DFT results

RPBE//r2SCAN+rVV10 run on SiO2(101) (α-cristobalite, 4.9 single silanols/nm²), reaction O-Zr(C5H5)(NMe2)2* + H2O2 → O-Zr(C5H5)(NMe2)(OOH)* + HNMe2 (co-reactant's ligand exchange; following O-H* + ZrCp(NMe2)3 → O-Zr(C5H5)(NMe2)2* + HNMe2; the grafted Zr is bonded to one O of the surface), simulation box cross-sectional area: 1.63 nm2 (remark: r2SCAN+rVV10 missed its lab check on barriers; a barrierless path may exist; a lower path may exist) finished: barrier height ΔE‡ referenced to the adsorbed reactant state = 0.00 eV, barrier height measured from the separated reactants = 0.55 eV, ΔE‡_rev (adsorbed products → TS) = 1.04 eV, overall kinetic barrier (largest E_later − E_earlier over all pairs of states, counting desorption) = 0.55 eV